Computed values

When the asymmetric 104° (2 -3 5)/(-1 0 -1) GB in MnP-type NiSi with interstitial O (number 2 of 156 candidate sites, most stable first, ranked by a machine-learned force field, solute areal density 0.79 nm⁻²) is calculated with DFT-r2SCAN (remark: not checked against measurements; may depend on the cell's size), the segregation energy ΔE_seg from the energetically preferred site in bulk NiSi (negative = attractive) is -2.70 eV.
When F at an interstitial site neighboring F at the O position in monoclinic HfO₂ in P2₁/c, monoclinic (0 charge state, on the oxygen site with 3 hafnium neighbors between 2.04 and 2.14 Å) is calculated with DFT-r2SCAN, the Bader atomic charge at a single O site (distance to defect centre: 2.9 Å) is -1.28 e, the Bader atomic charge at a single O site (distance to defect centre: 3.1 Å) is -1.34 e, the Bader atomic charge at a single O site (distance to defect centre: 3.2 Å) is -1.34 e, the Bader atomic charge at a single Hf site (distance to defect centre: 3.3 Å) is 2.67 e, the Bader atomic charge at a single O site (distance to defect centre: 3.3 Å) is -1.27 e and the Bader atomic charge at a single O site (distance to defect centre: 3.5 Å) is -1.34 e.
We ran LAK ΔSCF on r2SCAN geometries on the O atom (of those within 4 Å) whose 1s level changes most at an O vacancy (charge +2) in low-density a-InGaZnO₄ (ρ = 5.24 g/cm³) (remark: not checked against measurements; a learned potential made the glass; without the cell's charged background, about 0.2 eV higher per unit of positive charge; some sites aren't minima in HSE06; most sites include a lasting rearrangement of the glass) and found that its ΔE_B(O 1s) relative to the O average in the defect-free film (mean of 32 sites) is 0.37 eV, its O 1s BE shift vs. the defect-free film's O mean (lowest of 32 sites) is -1.02 eV, its O 1s BE shift vs. the defect-free film's O mean (highest of 32 sites) is 1.34 eV, its average O 1s BE shift for the 3 sites with 1 Ga and 2 Zn nearest neighbors (vs. the O mean in the defect-free film) is 0.40 eV, its mean O 1s binding energy of the 3 sites bound to 2 In, 1 Ga and 1 Zn minus that of all O atoms in the defect-free film is 0.43 eV and its average O 1s BE shift for the 3 sites with 2 In and 1 Zn nearest neighbors (vs. the O mean in the defect-free film) is -0.36 eV.
We ran HSE06 (relaxed in HSE06) on F on O's site in amorphous In-Zn oxide (In:Zn = 1:2) (at an O site originally bonded to Zn at 1.93 Å, Zn at 2.07 Å, Zn at 2.07 Å, Zn at 2.15 Å, Zn at 2.16 Å) (remark: a learned potential made the glass; not checked against measurements; one site in one model) and found that its V_O filling energy per ½F₂ (charge 0 vacant, +1 occupied, ε_F at the CBM, negative if energy is released) is -4.36 eV and its V_O filling energy per ½F₂ (charge +2 vacant, +1 occupied, ε_F at the CBM, negative if energy is released) is -2.98 eV.
When an O atom (bonded to 3 In and 1 Ga; 2.49 Å from the defect) at interstitial H (charge -1; as H on metal; nearest metals Zn at 1.6 Å, In at 1.8 Å, In at 3.0 Å, Ga at 3.2 Å and In at 3.2 Å) in amorphous In-Ga-Zn-O (In:Ga:Zn = 4:1:1) is calculated with LAK on r2SCAN geometries (remark: such values missed their lab check; a learned potential made the glass; usually not the lowest form at this charge), the NQCC C_Q for ¹⁷O is 2.37 MHz.
We ran DFT-HSE06 on near-interfacial H_i defect in an a-HfO₂/a-In₃GaZn₂O₈ stack (site in a-HfO₂ at 0.2 Å from interface no. 1, bound to 1 O in the +1 state and to 1 In plus 1 Zn in the -1 state) (remark: one site in one model) and found that its total spin magnetization in charge state -1 is 0.00 μB, its shortest bond length of the H atom, to Zn, charge state -1 is 1.749 Å and its q_IAO(H), charge state -1 is -0.32 e.
We ran HSE06-D3(BJ)//r2SCAN+rVV10 on the reaction [C6H4N3]* + HfCp(NMe2)3 → NMe2* + [C6H4N3]Hf(C5H5)(NMe2)2 (HfCp(NMe2)3 = (cyclopentadienyl)tris(dimethylamido)hafnium) at a full inhibitor layer of benzotriazole (bound by benzotriazole + OH* → C6H4N3* + H2O; 2.1 per nm²) on amorphous SiO2 with 4.1 OH per nm² (1.45 nm² cell) (remark: not checked against measurements; one patch of a glass that a learned potential made; the separated products may be too high; the slab has a lower form) and found that its ΔE_rxn (separated reactants → separated products) is -0.45 eV.
We ran DFT-PBEsol on the Σ19(116) STGB with a [1-10] tilt axis in bcc-Ta (remark: the same calculation in r2SCAN missed its lab check) and found that its grain boundary energy is 1.462 J/m^2.
When the gas-phase reaction Te(OEt)2 + NH3 → Te(NH2)(OEt) + EtOH is calculated with transition-state theory on ωB97M(2)//PBE0-D3(BJ) (remark: not checked against measurements; the barrier from the reactants' complex may be much higher), the log10 of the effective first-order rate constant in s⁻¹ for 100 Pa of coreactant at 200 °C is -6.6, the log10 of the effective first-order rate constant in s⁻¹ for 100 Pa of coreactant at 300 °C is -5.0 and the log10 of the effective first-order rate constant in s⁻¹ for 100 Pa of coreactant at 400 °C is -3.8.
When gaseous NbH(CH3O)4 is calculated with ωB97X-D3(BJ), the electric dipole magnitude is 1.81 D.
We ran LC-ωPBE-D3(BJ)/SMD//B3LYP-D4 on the aqueous cleavage of the Ge-O bond of GeH3-OH by H2O2 (keeping its O-O bond) (3 added explicit waters, c(etchant) = 1 mol/L, associative path instead of the lowest path located) (remark: this method missed its lab check; rough, as a constrained structure stands in for a saddle) and found that its Δ‡G at 25 °C (greatest increase from the reactants or any preceding local minimum) is 91.7 kJ mol⁻¹.
When a perovskite-type SrTiO₃/LaScO₃ superlattice with (111) interfaces (alternating 2 and 2 cation layers, stress-free, space group P1, pseudocubic axes with a ≤ b ≤ c) is calculated with r2SCAN+rVV10 (remark: not checked against measurements; omits the quantum motion that keeps real SrTiO3 non-polar), the mean polar off-centring of titanium along the a axis is 0.039 Å, the mean polar displacement Δ_Ti along b is 0.057 Å and the average polar displacement of Ti along c is 0.013 Å.
We ran r2SCAN ΔSCF on r2SCAN+rVV10 geometries on an N atom (bonded to 2 C and Hf, and to Rh of the surface; one of 3 alike) of intact adsorbed HfCp(NMe2)3 on pristine rhodium (111) substrate (adsorbate coverage of 1.01 per nm²) (remark: its lab check passed, but had no case like this) and found that its N 1s XPS peak position on a Fermi-referenced binding-energy scale calibrated with one measured line is 398.81 eV.
When gas-phase protolytic ligand exchange between IrF₆ and (CH₃)₃CNH₂ forming Ir((CH₃)₃CNH)F₅ and HF is calculated with r2SCAN-D4//ωB97X-D3(BJ) (remark: the same calculation in ωB97M-V missed its lab check on activation energies; strong spin-orbit coupling is left out), the doublet TS enthalpy relative to isolated reactants (T = 298 K) is 49.0 kJ mol⁻¹.
When gaseous Pd(CO) (name: carbonylpalladium) is calculated with PBE0-D3(BJ)//ωB97X-D3(BJ) (remark: not checked against measurements), the vertical ionisation energy (VIE) is 8.58 eV, the IP_ad is 8.52 eV, the electron affinity (vertical) is 0.48 eV, the EA (adiabatic) is 0.52 eV and the vertical detachment energy of the anion is 0.52 eV.
We ran ωB97M-V/SMD//B3LYP-D4 on the process H₂O + Si(OH)₂(SiH₃)₂ → Si(OH)₃(SiH₃) + SiH₄ in the aqueous phase (un-ionized molecules at 1 M in pure water, without explicit solvation) (remark: checked against only a few measurements) and found that its reaction free energy at 25 °C is -127.6 kJ mol⁻¹ and its change in electronic energy on reaction is -112.7 kJ mol⁻¹.
We ran r2SCAN+rVV10 on the polar Pca2₁ phase of Hf₀.₅Zr₀.₅O₂ with 3.12 cat.% Ga and 3.12 cat.% Ta (fully relaxed Hf₁₅Zr₁₅GaTaO₆₄ supercell, one special quasi-random structure) and found that its ECN of Ga is 5.5, its mean interatomic distance from Ga to its bonded neighbors is 2.023 Å, its ECN of Hf is 6.7, its mean interatomic distance from Hf to its bonded neighbors is 2.129 Å, its ECN of Zr is 6.7 and its mean interatomic distance from Zr to its bonded neighbors is 2.143 Å.
We ran rev-vdW-DF2 on the Si-on-Zr antisite defect 1.1 Å under the Si-terminated (021) face of ZrSi₂ (axes c < a < b) and found that its height h of Si above the top atoms of the bare surface is -1.08 Å, its deviation of the silicon atom from the regular lattice position is 0.79 Å, its nearest Si–Si distance for the Si atom is 2.34 Å, its net charge on silicon (Bader partitioning) is -0.12 e and its maximum relaxation distance of any host atom is 1.00 Å.
When Y in place of Hf paired with a vacancy of O at the 180° domain wall on (010) in polar orthorhombic (Pca21) Hf0.5Zr0.5O2 (with the tetragonal pattern kept and the polar layers in register, cations ordered in planes that alternate along c, charge +1, defect at (0, 0, 0) and (-0.25, -0.25, 0.25) of the non-polar parent's cell, 3-fold O site, one defect per 53 Å² of wall) is calculated with HSE06 on r2SCAN+rVV10 geometries (remark: not checked against measurements; uncorrected for its images' field, which can attract the wall), the abs(ΔE) between the two domains is 0.046 eV.
We ran DFT-r2SCAN on an O atom (neighbours Ga at 1.88 Å (which has 3 O), Ga at 1.88 Å (5 O), Zn at 2.32 Å (5 O), In at 2.51 Å (5 O); 3.17 Å from the defect) at an O vacancy (charge +1; the missing O was bonded to 1 In and 2 Ga; nearest metals Ga at 1.6 Å, Ga at 2.0 Å, In at 2.5 Å, Zn at 3.4 Å and Zn at 3.5 Å) in amorphous In-Ga-Zn-O (In:Ga:Zn = 2:1:2) (remark: a learned potential made the glass; the structure isn't a minimum in HSE06; it may ionize in a larger cell; this form is never the stable one in HSE06) and found that its s-projected atomic spin population (PAW sphere) is 0.004 electrons and its p-orbital spin population in the atom's PAW sphere is 0.050 electrons.
We ran DFT-HSE06 on H at an interstitial site neighboring F at the O position in Hf1 O4 Zr1 in Pc, monoclinic (polar orthorhombic phase, Hf and Zr in alternate (001) planes, charge +1, spin 1/2, on the O site with 1 Hf and 2 Zr at a mean 2.11 Å, about C1 symmetry, nucleus: O with 2 Zr at 2.02 to 2.22 Å and 1 Hf at 2.08 Å, 2.22 Å from the atom with the most spin) (remark: this charge is never the stable one) and found that its ¹⁷O principal hyperfine coupling constant (smallest in magnitude) is -1.22 MHz, its ¹⁷O principal hyperfine coupling constant (middle by magnitude) is -1.66 MHz, its principal component of A(¹⁷O) with the largest absolute value is -13.0 MHz and its core-polarization contribution to the ¹⁷O isotropic hyperfine coupling constant is 2.25 MHz.
When AlMe2(OiPr) adsorbed on β-Si3N4(0001) with 6.0 F and 6.0 NH per nm² (coverage 0.67 per nm², reacted: split into AlC4H10OF (with F from the surface, on F) and CH3 (on Si), 1 Al-C bond opened) is calculated with RPBE-D3//r2SCAN+rVV10 (remark: not checked against measurements; counts from the monomer, though the vapour can be largely dimers; other products may be lower), the reactive adsorption energy from the gas (negative if exothermic) is -1.19 eV.
We ran LAK on Cl on O's site in a stack of amorphous HfO2 between TaN(001) electrodes (2.0 Å from the electrode's outer plane at interface 1, at a site bonded to 3 Hf + 1 Ta, 8.0×10¹³ per cm²) (remark: one site in one model; not checked against measurements) and found that its formation energy at the metal gate Fermi level, chemical potentials from Cl₂ and O₂ molecules is 4.84 eV.
We ran r2SCAN+rVV10 on the removal of one surface atom as PtI2(g) on initially bare Pt(111), after adsorbing 5.0 I per nm² (0.80 nm² cell) (remark: not checked against measurements; an upper bound) and found that its removal energy at the easiest site found, with any ligands taken from the surface is 6.40 eV.
We ran DFT-r2SCAN on tetragonal (P42/nmc) Hf0.5Zr0.5O2 with Ca on 3.12% of the cation sites and compensating vacancies on 1.56% of the O sites (clamped to the polar phase's (111) plane at +2% biaxial strain, in its own lowest orientation, one quasi-random Zr16Hf15CaO63 cell) (remark: not checked against measurements; the tetragonal cell is distorted, and is tetragonal only on average) and found that its average high-frequency dielectric constant ε_∞ is 4.79.
We ran PBE0-D3(BJ) on r2SCAN+rVV10 geometries on the reaction Si-O + HF → Si-F + H-O of one molecule with one Si-O bond in borosilicate glass with four B to 15 Si (modelled as Si30B8O72) (at one 1.62 Å bond picked for a low transition state, with the attacked Si bonded to 4 O, and the leaving O to 2 Si at an angle of 130° to the bond) (remark: not checked against measurements; the glass is a bond-switching model) and found that its insertion energy of the intact molecule from the gas phase to a site beside the bond in the empty glass is -0.31 eV.
We ran transition-state theory on HSE06-D3(BJ)//r2SCAN+rVV10 on the reaction Si2Cl6(g) → Si2Cl5* + Cl* (dissociative adsorption; the two halves go to the two atoms of one dimer) at whichever two nearby dimer atoms give the lowest path (bare Si and bare Si) on clean Si(001)-(2×1) (surface cell area 2.36 nm²) (remark: r2SCAN+rVV10 missed its lab check on barriers; a lower path may exist) and found that its log10 of the reaction rate per free site in s⁻¹ from the gas at 1 Torr and 400 °C is 2.9, its log10 of the reaction rate per free site in s⁻¹ from the gas at 1 Torr and 600 °C is 2.4, its log10 of the reaction rate per free site in s⁻¹ from the gas at 1 Torr and 800 °C is 2.1, its log10 of the reaction rate per free site in s⁻¹ from the gas at 1 Torr and 1000 °C is 1.9, its log10(k/s⁻¹) from the adsorbed state at 400 °C is 8.4 and its log10(k/s⁻¹) from the adsorbed state at 600 °C is 9.3.
We ran RPBE//rev-vdW-DF2 on the dissociation of adsorbed SiSiSi into adsorbed Si₂ and Si on Ru(0001) (remark: not checked against measurements; an adsorbate's atoms are at most weakly bonded to each other) and found that its energy change of the surface reaction, each species adsorbed on its own is 0.00 eV.
When one iron atom on an unsupported, defect-free monolayer of GaS is calculated with r2SCAN+rVV10 (remark: this method missed its lab check), the binding strength at the deepest site, measured from the isolated atom (positive if bound) is 2.74 eV, the ΔE_TS for atom permeation, referenced to the gas-phase atom is -0.69 eV, the most favourable site energy per Fe atom relative to bulk Fe is 2.14 eV and the transition-state energy for passing through the sheet, relative to bulk Fe is 4.19 eV.
When one Bi interstitial in organosilicate glass (SiCOH) with one CH3 per Si (q = 0 e, averaged over the simulation cells) is calculated with PBEsol on r2SCAN geometries (remark: not checked against measurements; the glass is a bond-switching model), the energy barrier to migrate 10 Å from the most stable site is 1.34 eV.
When Ru2 Y5 in C2/c, monoclinic (r2SCAN-optimized geometry with lattice parameters b < c < a) is calculated with PBEsol + Boltzmann transport with a constant relaxation time (remark: the same calculation in r2SCAN missed its lab check on Hall coefficients for a constant mean free path), the ordinary Hall coefficient R_0 in the weak-field limit at 295 K, averaged over directions (negative for electron-like carriers) is -9.95 ×10⁻¹⁰ m³/C.
When YNi2Ge2 in I4/mmm is calculated with DFT-PBEsol (remark: not checked against measurements), the ħ²ω_p² (Drude, E ∥ a) is 18.7 eV² and the square of the intraband plasma energy along the c axis is 32.0 eV².